amorphous HfO2 with 6.7 F per nm², O atom (bonded to 2 H, and to Hf of the surface; donating an H bond to F) of intact adsorbed H2O, coverage 0.84 per nm²; r2SCAN+rVV10 (remark: one small patch, and a learned potential made the glass; the surface is metastable, as it has a lower form; a bond of the surface opens); smallest bonded O–H distance: 0.96 Å; longest O–H bond length: 0.99 Å; d(O–Hf_surf): 2.25 Å; H···acceptor distance of the hydrogen bond donated to F: 1.61 Å; perpendicular height above the outermost heavy atom of the adsorbate-free substrate: -0.6 Å